DFT results

Sc8Fe3RuPd4 [I4/mmm], at a pressure of 3 GPa by PBEsol -> volume per atom 16 Å3/atom
TiAg2Al4 [R-3m] by r²SCAN -> formation energy per atom -0.1 eV/atom
GeBiSbSe4, 2D sheet by HSE06 -> formation energy per atom -0.2 eV/atom
Y3FeMg5 [P-62m] by HSE06 (remark: not the ground state) -> DOS near EF (about ±0.2 eV) 0.694 states/eV per atom, spin polarization near the Fermi level -16.69 %, maximum site-projected spin moment 3.225 Bohr magnetons
La4N2O3 [C2/m], biaxially strained by +2.4% in the (001) plane, cell otherwise fixed by HSE06 -> ⟨dNN⟩ 2.425 Å, distance from nitrogen to the closest atom in its first coordination shell 2.363 Å, longest N bond length in the first coordination shell 2.397 Å
post-perovskite magnesium metasilicate by r²SCAN -> median of the optical transition energies 14.44 eV
Li2RuO3 (lithium ruthenate) [Immm] by LAK -> net spin moment 0.3 μ_B/atom
Tl3NbO4 [I-42m] by r²SCAN -> hole effective mass (harmonic mean over directions) 0.941 mₑ
Zr3S3Se2Te [P3m1], on the lattice of Ti3S3Se2Te by rev-vdW-DF2 -> DOS near EF (about ±0.2 eV) 0.614 states/eV per atom
RuSn8 [P-62m] by AM05 -> formation energy per atom -0.1 eV/atom
BaCu2O2 [I41/amd] by HSE06 -> theoretical bandgap 2.7 eV
Sc6O [P-31m], biaxially strained by -3.6% in the (0001) plane, cell otherwise fixed by r²SCAN -> DOS near EF (about ±0.2 eV) 1.399 states/eV per atom, E(ε) − E(0) 33.87 meV/atom, mean in-plane stress (negative in compression) -7.570 GPa
Nb2ReS3Se3 [Cm] by MACE-MPA-0 (machine-learned potential) (remark: doubtful: it includes the strain energy of another functional's geometry) -> formation energy per atom -0.8 eV/atom
Tl2ZnF4 [I4/mmm] by r²SCAN -> volume per atom 17 Å3/atom
36H-silicon carbide by HSE06 -> theoretical bandgap 2.7 eV; vs experiment: SiC (6H, P63mc): band gap 3.03 eV
MgPt2Si2 [Cmcm], lattice fixed to that of MgNi2Si2 by r2SCAN-L -> theoretical bandgap 0.0 eV